DFT results

compound, symmetry, experiment, functional, result
RuAl2, "I4/mmm, No. 139", RuAl2 (Fddd): density = 6.206 g/cm³ (X-ray), r²SCAN, density 6.27 g/cm³; energy above competing phases 20 meV/atom; cohesive energy 5.25 eV/atom; states at Fermi level 0.03 per eV per atom
AlTi2O5, "C2/m, No. 12", -, r²SCAN, density 3.88 g/cm³; energy above competing phases 27 meV/atom; cohesive energy 6.65 eV/atom; states at Fermi level 0.19 per eV per atom
Nb3Mo3SnGe, "R3, No. 146", -, r²SCAN, density 9.41 g/cm³; energy above competing phases 20 meV/atom; cohesive energy 5.64 eV/atom; states at Fermi level 0.38 per eV per atom
ScMo2O6, "P42/mnm, No. 136", -, r²SCAN, density 5.34 g/cm³; energy above competing phases 57 meV/atom; cohesive energy 6.13 eV/atom; states at Fermi level 0.16 per eV per atom
Ga2SeS, P-6m2, -, r2SCAN+rVV10, density 4.51 g/cm³; energy above competing phases 12 meV/atom; cohesive energy 3.67 eV/atom
CuGeSiP3, "Cm, No. 8", -, r2SCAN+rVV10, density 3.88 g/cm³; energy above competing phases 6 meV/atom; cohesive energy 4.14 eV/atom; states at Fermi level 0.04 per eV per atom
Ni7Zn6Ge2, "Fd-3m, No. 227", "density = 8.35 g/cm³ (filled Ni2Ti type, X-ray density, X-ray diffraction)", r²SCAN, density 8.58 g/cm³; energy above competing phases 22 meV/atom; cohesive energy 3.51 eV/atom; states at Fermi level 0.41 per eV per atom
Ti2NbAl5, "P4/mmm, No. 123", -, r²SCAN, density 4.23 g/cm³; energy above competing phases 37 meV/atom; cohesive energy 4.65 eV/atom; states at Fermi level 0.41 per eV per atom
DyBi2O4Cl, "P4/mmm, No. 123", -, r2SCANh, density 8.52 g/cm³; energy above competing phases -86 meV/atom
Bi2SnTe4, R-3m, "density = 7.49 g/cm³ (trigonal, calculated from lattice parameters)", optB86b-vdW, density 7.35 g/cm³; energy above competing phases -6 meV/atom
Bi4Te5Se, "C2/m, No. 12", -, r2SCAN+rVV10, density 7.37 g/cm³; energy above competing phases 99 meV/atom; cohesive energy 2.75 eV/atom; states at Fermi level 0.04 per eV per atom
FeCo5Ga2, "I4/mmm, No. 139", -, r²SCAN, density 8.78 g/cm³; energy above competing phases 40 meV/atom; cohesive energy 4.38 eV/atom; states at Fermi level 0.37 per eV per atom
Bi2WO6, Aea2, Bi2WO6 (Pca21): density = 9.5 g/cm³, r²SCAN, density 9.24 g/cm³; energy above competing phases -44 meV/atom; cohesive energy 5.11 eV/atom
magnesium heptaboride, "Imma, No. 74", "density = 2.59 g/cm³ (MgAlB14 type, powder)", r²SCAN, density 2.64 g/cm³; energy above competing phases -30 meV/atom; cohesive energy 5.79 eV/atom
rocksalt titanium monocarbide, -, "density = 4.9 g/cm³ (fibre), cohesive energy = 1370 kJ/mol (B1)", r²SCAN, density 4.91 g/cm³; energy above competing phases -48 meV/atom; cohesive energy 7.13 eV/atom; states at Fermi level 0.12 per eV per atom
Cu2WSe4, I-42m, -, r2SCAN+rVV10, density 6.33 g/cm³; energy above competing phases 6 meV/atom; cohesive energy 4.29 eV/atom
ScTiN2, "C2/m, No. 12", -, r²SCAN, density 4.86 g/cm³; energy above competing phases 14 meV/atom; cohesive energy 6.62 eV/atom; states at Fermi level 0.27 per eV per atom
HgBi2, P-3m1, -, r2SCAN+rVV10, density 10.64 g/cm³; cohesive energy 1.86 eV/atom; states at Fermi level 0.28 per eV per atom
ZrW7, "P4/mmm, No. 123", -, r²SCAN, density 17.41 g/cm³; energy above competing phases 88 meV/atom; cohesive energy 7.65 eV/atom; states at Fermi level 0.40 per eV per atom
Sr3Zn3Al, "C2/m, No. 12", -, r²SCAN, density 4.08 g/cm³; energy above competing phases 13 meV/atom; cohesive energy 2.14 eV/atom; states at Fermi level 0.64 per eV per atom
ZrCo3Si2, C2/m, -, r2SCAN+rVV10, density 7.05 g/cm³; energy above competing phases 30 meV/atom; cohesive energy 5.70 eV/atom; states at Fermi level 0.39 per eV per atom
Pd5Au2, C2/c, -, r²SCAN, density 13.95 g/cm³; energy above competing phases 39 meV/atom; cohesive energy 3.91 eV/atom; states at Fermi level 1.11 per eV per atom
YMn6Sn4Ge2, P6/mmm, -, r²SCAN, density 7.41 g/cm³; energy above competing phases 11 meV/atom; cohesive energy 3.65 eV/atom; states at Fermi level 0.52 per eV per atom
Cs6RbAs, "C2/c, No. 15", -, r²SCAN, density 2.00 g/cm³; energy above competing phases 26 meV/atom; cohesive energy 1.16 eV/atom; states at Fermi level 0.64 per eV per atom